{"formula": "CaB2S4", "sg": "#82", "xc": "TASK", "calculated excess of the least direct gap over the band gap in TASK [eV]": 0.17}
{"formula": "(SCl2)(POCl3)", "sg": "#2", "xc": "r2SCAN+rVV10", "formation energy [eV per atom]": -0.9}
{"formula": "Ag2BaSiSe4", "sg": "#121", "xc": "HSE06 hybrid DFT", "calculated band gap [eV]": 1.2, "measured": "band gap 1.83 eV (tetragonal)"}
{"formula": "schreibersite (Fe2NiP)", "xc": "DFT (PBE)", "magnetic moment [μB per atom]": 1.1}
{"formula": "CsIn5S8", "sg": "#12", "xc": "the RPA on the volume (on PBEsol's orbitals)", "volume by the RPA [Å³ per atom]": 23.86}
{"formula": "Mo2Br3Cl3", "sg": "#38", "xc": "r2SCAN+U+rVV10", "largest atomic moment [μB]": 2.12, "magnetisation [T]": 0.00, "lead of parallel spins over the best other order [meV per magnetic atom]": -136}
{"formula": "AgCrOF2", "sg": "#140", "xc": "r2SCAN+rVV10", "density [g/cm³]": 6.23, "energy above competing phases [meV/atom]": 188, "cohesive energy [eV/atom]": 4.30}
{"formula": "Rb2AuInI6", "sg": "Cm", "xc": "r2SCAN+rVV10", "formation energy [eV per atom]": -0.9}
{"formula": "NaAlSe2", "sg": "#140", "xc": "HSE06 hybrid DFT", "calculated least direct gap [eV]": 3.51}
{"formula": "Cs2TlGaCl6", "sg": "#225", "xc": "HSE06 hybrid DFT", "calculated band gap [eV]": 3.2}
{"formula": "NaBS2O8", "sg": "#1", "xc": "r2SCAN meta-GGA", "volume [Å³ per atom]": 11}
{"formula": "Cs2Tl5Br7", "sg": "#166", "xc": "r2SCAN+rVV10", "formation energy [eV per atom]": -1.3}
{"formula": "LiBaInSb2", "sg": "#119", "xc": "r2SCAN+rVV10", "formation energy [eV per atom]": -0.8}
{"formula": "RbNaBe2F6", "sg": "Immm", "xc": "r2SCAN meta-GGA", "formation energy [eV per atom]": -3.3}
{"formula": "NaRh2B2", "sg": "Fddd", "xc": "r2SCAN meta-GGA", "formation energy [eV per atom]": -0.3}
{"formula": "CsLi2AsS4", "sg": "#121", "xc": "DFT (PBEsol)", "calculated least direct gap [eV]": 1.81}
{"formula": "LiCuO2", "sg": "#166", "xc": "HSE06 hybrid DFT", "calculated least direct gap [eV]": 2.76, "density [g/cm³]": 5.00}
{"formula": "Hf3Ta3NiGa2", "sg": "#189", "xc": "r2SCAN meta-GGA", "magnetic moment [μB per atom]": 0.0}
{"formula": "RbNa(BF4)2", "sg": "#147", "xc": "r2SCAN meta-GGA", "formation energy [eV per atom]": -3.2}
{"formula": "Li2Mn3O5", "sg": "#12", "xc": "r2SCAN meta-GGA", "formation energy [eV per atom]": -2.1}
{"formula": "Mo4CoB3", "sg": "I4/mcm", "xc": "DFT (PBE)", "density [g/cm³]": 8.91, "energy above competing phases [meV/atom]": 39, "cohesive energy [eV/atom]": 6.53, "states at Fermi level [per eV per atom]": 0.43}
{"formula": "RaPbBr4", "sg": "#166", "case": "start: r²SCAN", "xc": "GW (G0W0 from r2SCAN)", "calculated band gap [eV]": 5.5}
{"formula": "AgHgNiCl6", "sg": "#7", "xc": "r2SCAN+rVV10", "spin polarisation of a current along its best direction [%]": 0.0, "largest altermagnetic splitting [eV]": 0.00, "mean altermagnetic splitting [eV]": 0.000, "lead of the best altermagnetic order over the best other [meV per magnetic atom]": -15.0}
{"formula": "2H-barium cobaltate", "case": "u: 11.0, double counting: following, kelvin: 600", "xc": "PBEsol+DMFT at 600 K with U = 11 eV, paramagnetic", "paramagnet's gap by DMFT [eV]": 0.0, "paramagnet's largest lasting local moment along one axis by DMFT [μB]": 1.0, "largest instantaneous local moment along one axis by DMFT [μB]": 1.59}
{"formula": "LiNiIn2", "sg": "#225", "xc": "r2SCAN meta-GGA", "formation energy [eV per atom]": -0.3}
{"formula": "Hg3VS2F6", "sg": "#12", "xc": "r2SCAN+rVV10", "formation energy [eV per atom]": -1.9}
{"formula": "MnCo4Al3", "sg": "#229", "xc": "r2SCAN meta-GGA", "volume [Å³ per atom]": 11}
{"formula": "K2AgCuF6", "sg": "#127", "xc": "r2SCAN meta-GGA", "density [g/cm³]": 4.16, "energy above competing phases [meV/atom]": 16, "cohesive energy [eV/atom]": 3.60, "states at Fermi level [per eV per atom]": 0.16}
{"formula": "potassium lutetium tetrafluoride", "sg": "#31", "xc": "r2SCAN meta-GGA", "density [g/cm³]": 5.81, "cohesive energy [eV/atom]": 5.37, "measured": "KLuF4 (phase not stated): density 5.2 g/cm³"}
{"formula": "PdGa2I8", "sg": "#12", "xc": "HSE06 hybrid DFT", "calculated band gap [eV]": 1.9}
{"formula": "PtAl3", "sg": "#63", "xc": "r2SCAN meta-GGA", "magnetic moment [μB per atom]": 0.0}
{"formula": "Ni3SeO8", "sg": "R-3m", "xc": "r2SCAN+rVV10", "volume [Å³ per atom]": 10}